Calculated properties

According to r2SCAN+rVV10, a parallel bilayer of MgCl2 on GaS midway between AbbA BcA and AbbA CaB stacking (stacking written from the bottom layer up, anion sites capitalized, lattice mismatch fully accommodated by strain) (remark: not checked against measurements) has an energy relative to AbbA BcA stacking of 10.83 meV per unit cell, an interlayer spacing between the facing atomic planes of 3.280 Å and an electrostatic potential step (vacuum above minus below) of 81.6 mV.